Calculated properties

| Compound | Symmetry | System | Method | Remark | Result |
|---|---|---|---|---|---|
| HfVNbN₃ | Imm2 | at a pressure of 16 GPa | MS2 | - | D(E) averaged from about 0.2 eV below to about 0.2 eV above EF 0.450 states/eV per atom |
| In₂GaP₂Sb | I4mm | - | DFT (PBE) | doubtful | D(E) averaged from about 0.2 eV below to about 0.2 eV above EF 0.544 states/eV per atom |
| YSc | P6̄m2 | under uniaxial strain of -0.75% in the [0001] direction | WC | - | D(E) averaged from about 0.2 eV below to about 0.2 eV above EF 1.840 states/eV per atom; mean Fermi velocity ⟨vF⟩ 2.717 10⁵ m/s |
| PtNiGeSi | P21/m | +1.5% uniaxial strain along [010] | r2SCAN meta-GGA | - | D(E) averaged from about 0.2 eV below to about 0.2 eV above EF 0.348 states/eV per atom; energy difference ΔE with respect to the unstrained lattice 1.277 meV per atom; longitudinal stress in uniaxial tension (+) or compression (−) 1.719 GPa |
| LiCo₂GaO₄ | C2/m | at a pressure of 4 GPa | DFT-LDA | doubtful | D(E) averaged from about 0.2 eV below to about 0.2 eV above EF 0.126 states/eV per atom |
| GaAlNAs | Pmm2 | under uniaxial strain of -1% in the [001] direction | PBE+D3(BJ) | - | D(E) averaged from about 0.2 eV below to about 0.2 eV above EF 0.136 states/eV per atom; energy difference ΔE with respect to the unstrained lattice 0.026 meV per atom; longitudinal stress in uniaxial tension (+) or compression (−) -0.719 GPa |
| PtCoGeSi | Pm | - | DFT (PBEsol) | - | D(E) averaged from about 0.2 eV below to about 0.2 eV above EF 0.248 states/eV per atom |
| Au3CuSn4 | P2/m | -3% uniaxial strain along [001] | PBEsol+D3(BJ) | - | D(E) averaged from about 0.2 eV below to about 0.2 eV above EF 0.331 states/eV per atom |
| WAs | I4₁md | with the lattice vectors of TaAs | r2SCAN meta-GGA | - | D(E) averaged from about 0.2 eV below to about 0.2 eV above EF 0.640 states/eV per atom; mean Fermi velocity ⟨vF⟩ 4.009 10⁵ m/s |
| TiW | P2₁/m | +1.5% (001) biaxial strain, out-of-plane dimension fixed | r2SCAN meta-GGA | - | D(E) averaged from about 0.2 eV below to about 0.2 eV above EF 1.104 states/eV per atom; mean Fermi velocity ⟨vF⟩ 3.401 10⁵ m/s; energy difference ΔE with respect to the unstrained lattice 9.661 meV per atom; average in-plane normal stress (+ tensile, − compressive) 6.258 GPa |
| MoReS₂Se₂ | P6̄m2 | - | DFT-LDA | - | D(E) averaged from about 0.2 eV below to about 0.2 eV above EF 0.550 states/eV per atom; spin polarisation near the Fermi level 1.86 %; largest single-site spin moment (m_max) 0.142 Bohr magnetons |
| ordered Co₂Ge₀.₅Si₀.₅ | P6̄m2 | at a pressure of 6 GPa | revPBE | - | D(E) averaged from about 0.2 eV below to about 0.2 eV above EF 0.932 states/eV per atom |
| tungsten mononitride (WN) | P6₃mc | under +3% shear between [0001] and [11̄00] | DFT (PBEsol) | - | D(E) averaged from about 0.2 eV below to about 0.2 eV above EF 0.673 states/eV per atom; mean Fermi velocity ⟨vF⟩ 3.877 10⁵ m/s; energy difference ΔE with respect to the unstrained lattice 2.094 meV per atom; τ 1.875 GPa |
| LaNiO₃ | R3̄c | - | DFT (PBEsol) | - | D(E) averaged from about 0.2 eV below to about 0.2 eV above EF 0.389 states/eV per atom |
| NbSnSe₄ | - | two-dimensional (2D) nanosheet, with the lattice vectors of NbSnS₄ | WC | - | D(E) averaged from about 0.2 eV below to about 0.2 eV above EF 0.428 states/eV per atom |
| SrAl₂NbO₆ | P3̄m1 | - | DFT (PBE) | - | D(E) averaged from about 0.2 eV below to about 0.2 eV above EF 0.494 states/eV per atom |